We ran HSE06 on r²SCAN geometries on an O atom (bonded to 1 In, 2 Ga and 1 Zn at 1.92 to 2.15 Å) in amorphous-phase InGaZnO<sub>4</sub> (melt-quench model no. 5, without defects) (remark: such values missed their lab check; a learned potential made the glass) and found that its ¹⁷O C_Q is 1.57 MHz.
We ran r2SCAN meta-GGA on the Σ29 (520)[001] symmetric tilt grain boundary in bcc W (remark: not checked against measurements) and found that its separation work is 5.30 J/m2.
When Mn migration by the vacancy mechanism in hcp Ru (P63/mmc) (path: the lowest for long-range travel, on Ru's site, paired with a vacancy of Ru) is calculated with DFT (PBEsol) (remark: a rival form or path lies close; this method missed its lab check), the migration barrier at a hydrostatic volumetric strain of -1.5% is 2.081 eV, the migration barrier at a hydrostatic volumetric strain of +1.5% is 1.998 eV, the minimum hopping barrier among orientations at ε = -1% under uniaxial stress σ ∥ [100] is 2.018 eV and the minimum hopping barrier among orientations at ε = +1% under uniaxial stress σ ∥ [100] is 1.987 eV.
We ran ωB97M-V//r²SCAN+rVV10 on SiH3(NMe2) adsorbed on hydroxylated wurtzite ZnO(10-10), with 3.0 terminal OH, 3.0 bridging OH and 3.0 H2O per nm² (coverage 0.75 per nm², reacted: SiC2H10N (with H from the surface, on O)) (remark: not checked against measurements; other products may be lower) and found that its reactive adsorption energy from the gas (negative if exothermic) is -0.79 eV.
When free-standing monolayer h-BN is calculated with r²SCAN+rVV10 (remark: such values missed their lab check), the vacuum-referenced valence band maximum is -6.04 eV.
When the reaction Ru(chd)(CO)3(g) + 6 AlH3(N(CH3)3)(g) → RuAl6(s) + C6H6(g) + 6 N(CH3)3(g) + 3 CO(g) + 10 H2(g) (chd: 1,3-cyclohexadiene) is calculated with rev-vdW-DF2 (remark: this method missed its lab check, putting depositions too far uphill), the electronic energy of reaction is 0.50 eV, the reaction Gibbs energy at 200 °C with all gaseous species at partial pressures of 1 bar is -7.94 eV, the reaction Gibbs energy at 300 °C with all gaseous species at partial pressures of 1 bar is -9.54 eV and the reaction Gibbs energy at 400 °C with all gaseous species at partial pressures of 1 bar is -11.14 eV.
When O atoms dispersed at random in the lattice interstices of intermetallic Al<sub>3</sub>Zr (#139) (Strukturbericht D023, 12.0 defects/100 lattice sites, directional average without thermal displacements) is calculated with r²SCAN + Kubo-Greenwood on PBEsol geometries (remark: not checked against measurements), the electrical resistivity in the T → 0 limit is 203 uOhm cm and the specific residual resistivity of the defects ρ<sub>0</sub>/c is 17 μΩ cm per % of sites.
We ran r²SCAN+rVV10//rev-vdW-DF2 on the reaction BHOC(CH3)(CHC(CH3)(O))* → BOC(CH3)(CHC(CH3)(O))* + H* on Rh(211) (remark: not checked against measurements; a bond is so stretched that an adsorbate may be little more than its pieces; the slab's lower magnetic state isn't used) and found that its reaction energy with each species adsorbed separately is -0.96 eV.